Computed values

crystal & symmetry & system & method & remark & formation enthalpy [eV] \\
\hline
YSc2In2N5 & C2/m & neutral In-on-Sc antisite, 30-atom cell, from the pure elements & DFT-PBEsol & - & 4.4 \\
rhombohedral AlGa$_2$InO$_6$ & R3 & neutral indium-site vacancy ($\mathrm{V_{In}}$), relative to the pure elements, supercell of 40 atoms & DFT-PBE & - & 7.4 \\
α-Ga$_2$O$_3$ & - & neutral gallium-site vacancy ($\mathrm{V_{Ga}}$), in the gallium-rich limit, using a cell of 40 atoms & PET-OMat-S (machine-learned potential) & - & 8.6 \\
orthorhombic O$_4$SiSn & C222$_1$ & neutral interstitial hydrogen ($\mathrm{H_{i}}$), relative to the pure elements, supercell of 24 atoms & DFT-PBEsol & doubtful: it includes the strain energy of another functional's geometry & 0.2 \\